Crystal & Symmetry & Method & Remark & Elastic modulus C11 [GPa] & Elastic modulus C12 [GPa] & Elastic modulus C13 [GPa] & Elastic modulus C33 [GPa] & Elastic modulus C44 [GPa] \\
\hline
tetragonal TaRhW2 & No. 123 & PET-OMat-S (machine-learned potential) & doubtful: the cell is unstable against strain in DFT & 220.3 & 346.0 & 208.4 & 268.2 & 72.22 \\
tetragonal Cd2PbS3 & No. 119 & PBEsol+D3 & doubtful: the cell is unstable against strain in DFT & 73.47 & 43.44 & 58.31 & 72.54 & -256.7 \\